First-principles data

As measured, TiO2 (rutile, P42/mnm) has a mean surface energy of 2.2 J/m² (calorimetry).
Task: estimate the Buckingham (force field) result for a (001)-oriented rutile titanium dioxide surface (4.4 Å film).
Answer: γ_surf 2.5 J/m²

Q: What does PET-MAD-S 1.6 (machine-learned potential) give for a (0001)-oriented rhombohedral Nb₂WMo₂ surface (R3̄m, no. 166) (13.8 Å film)?
A: The γ_surf is 3.2 J/m².

Q: What does PBE give for a (110)-oriented B3 aluminum phosphide surface (3.9 Å film)?
A: The γ_surf is 0.7 J/m².

Q: What does SevenNet-l3i5 (machine-learned potential) give for the (100) surface of beta-Ga2O3 (C2/m) (12.1 Å film)?
A: The γ_surf is 0.4 J/m².

Q: What does r²SCAN give for the (001) surface of SnBi (Cmce) (6.5 Å film) (remark: doubtful: it includes the strain energy of another functional's geometry)?
A: The γ_surf is 0.3 J/m².

Q: What does r²SCAN give for a (001)-oriented monoclinic copper(II) fluoride surface (7.0 Å film) (remark: doubtful: it includes the strain energy of another functional's geometry)?
A: The γ_surf is 0.8 J/m².

As measured, SiO2 (quartz, P3121) has a mean surface energy of 0.78 J/m² (powder).
Q: What does SevenNet-l3i5+D3(BJ) (machine-learned potential) give for a (0001)-oriented alpha-quartz silica surface (7.3 Å film)?
A: The γ_surf is 2.4 J/m².

Experiment gives Al (Fm-3m) a mean surface energy of 0.98 J/m² (crystal-vapor).
Q: What does PBE give for the (111) surface of Al (Fm-3m) (11.6 Å film)?
A: The γ_surf is 0.9 J/m².

Task: estimate the PW91 result for a (010)-oriented alpha-Bi₂Pd surface (C2/m, no. 12) (4.3 Å film) (remark: doubtful: it includes the strain energy of another functional's geometry).
Answer: γ_surf 0.6 J/m²

Task: estimate the LDA result for the (11-20) surface of PbSnSSe (R3m) (4.3 Å film) (remark: doubtful: it includes the strain energy of another functional's geometry).
Answer: γ_surf 0.3 J/m²

Q: What does PBE give for a (101̄0)-oriented trigonal K₂Pb₂Si₂O₇ surface (P3̄, no. 147) (5.0 Å film)?
A: The γ_surf is 0.5 J/m².

Task: estimate the r²SCAN result for the (112̄0) facet of rhombohedral CuCrS₂ (copper chromium disulfide) (R3m, no. 160) (6.9 Å film) (remark: doubtful: it includes the strain energy of another functional's geometry).
Answer: γ_surf 0.8 J/m²